Simulation summary

PBEsol ΔSCF on r²SCAN+rVV10 geometries run on clean α-Al2O3(0001) slab, surface Al atom (bonded to 6 O, and to Si of the adsorbate; 1.2 Å below the adsorbate-free surface's top heavy atom) beside reacted SiBr4 (split into Br3Si (on Al and O) and Br (on Al)), adsorbed at an areal density of 0.73/nm² (remark: its lab check passed, but had no case like this; its calibration, in a metal, may not carry over; other products may be lower) finished: E_B(Al 2p3/2) (adsorbate-free surface E_vac = 0, calibrated to one experimental line) = 78.93 eV